Co2C in No. 58 by r2SCAN (remark: without LO-TO splitting) => ω_max(Γ) 686 1/cm
NaIn3P2Te2 in No. 115, -3% biaxial strain in (001), no Poisson relaxation by r2SCAN => calculated energy band gap 0.9 eV
HfMoSe2Te2 in No. 187, constrained to the TiMoSe2Te2 lattice by rVV10 => lowest q = 0 optical phonon frequency ν_opt (minus sign if imaginary) 22.13 1/cm
GeTiO4 in No. 65 by HSE06 => calculated energy band gap 2.9 eV